{"compound": "Cl3Cs2F2Zn", "space_group": "Amm2", "method": "SevenNet-l3i5 (machine-learned potential)", "formation energy per atom [eV atom⁻¹]": -1.80}
{"compound": "As2CuMg2O8", "space_group": "P-1", "system": "neutral point defect Cu_{As}, cell size N_atoms = 26", "method": "mTASK", "cell spin magnetic moment [μB]": 4, "largest local spin magnetic moment μ_spin [μB]": 1.016}
{"compound": "HfZrAsP", "space_group": "P-3m1", "system": "neutral Zr vacancy, 32-atom cell", "method": "r²SCAN", "avg. 1NN radial relaxation around the defect (+ outward, − inward) [angstrom]": -0.046, "maximum change in position of a host atom [angstrom]": 0.077}
{"compound": "Sc3NiAu2", "space_group": "P4/mmm", "system": "Pt substituting for Au, 1 in 8", "method": "vdW-DF-cx", "remark": "doubtful: it includes the strain energy of another functional's geometry", "substitution energy [eV]": -0.86}
{"compound": "SrRh2SiGe", "space_group": "P4/nmm", "method": "r²SCAN", "remark": "doubtful", "DOS near EF (about ±0.2 eV) [states/eV per atom]": 0.515}
{"compound": "Ti2InAl", "space_group": "P4/mmm", "method": "PET-OMAD-S (machine-learned potential)", "stiffness matrix element C44 [GPa]": 86.14, "Poisson's ratio (Hill)": 0.282, "longitudinal sound speed in the polycrystalline material [km s⁻¹]": 5.611, "aggregate shear-wave velocity VS [km s⁻¹]": 3.090, "Debye temperature ΘD from the average sound velocity [K]": 397.9}
{"compound": "Au2Pd5Sb", "space_group": "I4/mmm", "system": "(100) face, slab thickness = 10.2 Å", "method": "GGA-PBEsol", "theoretical VBM–CBM gap [eV]": 0.00}
{"compound": "GeMnSc", "space_group": "P4/nmm", "system": "(001) face, slab thickness = 6.7 Å", "method": "GGA-PBEsol", "DOS near EF (about ±0.2 eV) [states/eV per atom]": 0.322, "spin polarization near the Fermi level [%]": -85.52, "largest local spin magnetic moment μ_spin [μB]": 2.001}
{"compound": "CaScZn4", "space_group": "F-43m", "system": "Zr substituting for Sc, 1 in 4", "method": "rMS-RPBEl", "DOS near EF (about ±0.4 eV) [states/eV per atom]": 0.570}
{"compound": "Ti3B4", "space_group": "C2/m", "system": "Cd substituting for Ti (7-fold site), 1 in 15", "method": "GGA-PBEsol", "DOS near EF (about ±0.4 eV) [states/eV per atom]": 0.375}
{"compound": "ScAl5As5Se", "space_group": "P1", "method": "GGA-PBEsol", "average bond length from Al to its 6 closest atoms [angstrom]": 2.637}
{"compound": "CdPbO3", "space_group": "R-3", "method": "LAK", "remark": "doubtful: it includes the strain energy of another functional's geometry", "formation energy per atom [eV atom⁻¹]": -1.20}
{"compound": "X1-Lu2O5Si", "system": "point defect Nb_{Lu} (site 2 of 2), 1/8 substitution", "method": "r²SCAN+D3(BJ)", "cell spin magnetic moment [μB]": 2, "largest local spin magnetic moment μ_spin [μB]": 1.159}
{"compound": "Pd3NiSe8", "space_group": "C2/m", "method": "HSE06+D3(BJ)", "DOS near EF (about ±0.4 eV) [states/eV per atom]": 0.297}
{"compound": "AsCuGa2Se2", "space_group": "Cmc2_1", "system": "(010) face, slab thickness = 10.3 Å", "method": "GGA-PBEsol", "ionization potential (IP) [eV]": 4.92}
{"compound": "Nb2W4Mo3", "space_group": "P-3m1", "system": "(0001) surface, 8.2 Å film", "method": "SG4", "DOS near EF (about ±0.2 eV) [states/eV per atom]": 0.872}